Simulation summary

When Rb2AsBr5 (I4mm) is calculated with r2SCAN + spin-orbit coupling, the hole-band spin splitting is 26 meV, the valence-band spin-splitting strength αv is 0.23 eV Å, the spin-orbit-induced spin splitting in the conduction band is 0.00 meV and the spin-splitting strength α in the conduction band is 0.11 eV Å.
We ran r2SCAN meta-GGA on CaZn3 (Cmcm) and found that its hyperbolic bandwidth is 0.00 eV and its mean ε2 over 800–2500 nm (interband only, no Drude term) is 36.
When LaYPtAu (Amm2) is calculated with r2SCAN meta-GGA (remark: metallic, and in good metals electrons carry most of the heat), the ratio of bulk to shear moduli (K/G) is 3.42, the speed of sound (longitudinal) is 3.44 km/s, the transverse wave speed cT is 1.58 km/s, the average sound speed v_avg is 1.78 km/s, the T_Debye is 182 K and the minimum lattice thermal conductivity is 0.43 W/mK.
We ran r2SCAN meta-GGA on the 193Ir Mössbauer spectrum of Ra2BiIrO6 (Fm-3m) and found that its chemical isomer shift of Ir relative to iridium metal is -0.32 mm/s.